DFT results

formula; symmetry; functional; computed minimum direct band gap [eV]
AgBa₂Br₆Li; C2/m, no. 12; BEEF-vdW; 3.32
Ca₂MnO₆Te; P2₁/c, no. 14; r²SCAN+U; 2.13
BrIrS; P3̄, no. 147; HSE06; 2.19
BaCuO₆Se₂; C2/c, no. 15; r2SCAN; 1.83